Simulation summary

- SnS (tin sulfide) in No. 186, under an applied pressure of 1.5 GPa: HSE (remark: doubtful: it includes the strain energy of another functional's geometry) relative enthalpy (rocksalt structure taken as zero) 171.3 meV atom⁻¹
- InSb (indium antimonide) in No. 194, under an applied pressure of 1 GPa: DFT-LDA (remark: doubtful: it includes the strain energy of another functional's geometry) relative enthalpy (rocksalt structure taken as zero) 34.08 meV atom⁻¹